{"formula": "Ti diffusion along the Σ13 (31-40)[0001] symmetric tilt grain boundary in hcp Ru", "xc": "PBEsol", "remark": "the same calculation in r2SCAN missed its lab check", "relative energy of substitutional Ti, referenced to the most stable Ti state there [eV]": 0.00, "energy of the Ti_Ru–V_Ru pair relative to the most stable Ti state there [eV]": 1.60, "excess energy of interstitial or interstitialcy Ti over the most favorable Ti state there [eV]": 2.33}